DFT results

Within PBE0, CaZnSi<sub>2</sub>O<sub>6</sub> clinopyroxene is found to have an energy of formation of -2.75 eV per atom.